Calculated properties

According to PBEsol, TiSiC2 (P3m1) (+1% uniaxial strain along [0001]) has a mh* (harmonic average over directions) of 0.353 mₑ, an energy relative to the unstrained structure of 0.410 meV atom⁻¹ and a uniaxial tensile stress (negative in compression) of 1.224 GPa.
At the PBEsol level, zinc-blende BeS (F-43m) (+2.4% uniaxial strain along [111], other dimensions held) shows a mh* (harmonic average over directions) of 0.461 mₑ, an energy relative to the unstrained structure of 4.700 meV atom⁻¹ and a uniaxial tensile stress (negative in compression) of 4.689 GPa.
According to r²SCAN, CsO3Cl (R3m) (remark: doubtful) has a mh* (harmonic average over directions) of 3.215 mₑ.
When B (β-rhombohedral, R-3m) is measured, the hole mass is 1.8 m_e. According to PW91, α-B (R-3m) has a mh* (harmonic average over directions) of 0.284 mₑ.
At the PBE+D3 level, hexagonal Na3P shows a mh* (harmonic average over directions) of 0.278 mₑ.
When CuBr (F-43m) is measured, the hole mass is 1.4 m_e. According to TPSS, CuBr (P63mc) has a mh* (harmonic average over directions) of 0.602 mₑ.
According to PBE+D3(BJ), c-BP (-4.5% biaxial strain in the (111) plane, other dimensions held) has a mh* (harmonic average over directions) of 0.289 mₑ, an energy relative to the unstrained structure of 74.46 meV atom⁻¹ and a mean in-plane stress σ∥ (positive = tensile) of -24.96 GPa.
According to PBEsol, SrGaGeH (P3m1) has a mh* (harmonic average over directions) of 0.207 mₑ, a Voigt–Reuss–Hill shear modulus of 42.61 GPa, a Hill-averaged Young's modulus of 100.6 GPa, a C11 of 140.7 GPa and a C12 of 32.27 GPa.
According to PBEsol, InAl2PAs2 (I-4m2) has a mh* (harmonic average over directions) of 0.202 mₑ, a Voigt–Reuss–Hill shear modulus of 35.71 GPa, a Hill-averaged Young's modulus of 91.73 GPa, a C11 of 127.3 GPa and a C12 of 32.35 GPa.
At the PBE level, ordered AlP0.5Sb0.5 (P-4m2) (at 2 GPa) shows a mh* (harmonic average over directions) of 0.244 mₑ.
In the lab, C (diamond, Fd-3m) shows a hole mass of 1.1 m_e (single crystal, 1e+16 carriers per cm³, 300 K, type IIb, p-type, optical). According to revPBE, C (Fd-3m) (-1% biaxial strain in the (001) plane) has a mh* (harmonic average over directions) of 0.338 mₑ.
At the rev-vdW-DF2 level, ordered Sc0.5In0.5N (P3m1) (remark: doubtful) shows a mh* (harmonic average over directions) of 0.538 mₑ.